DFT results

Pd5NiSi3 in No. 119 by HSEsol -> computed energy gap 0.00 eV
BaCaMg4Bi4 in Cmmm by hybrid DFT (HSE06) -> E_form -0.63 eV/atom
SiO2 in No. 9, +4.5% [010]/[001] shear strain by hybrid DFT (HSE06) (remark: doubtful) -> harmonic mean of the directional hole effective masses 2.006 m₀
PdMo in No. 166 by hybrid DFT (HSE06) (remark: doubtful: it includes the strain energy of another functional's geometry) -> E_form 0.16 eV/atom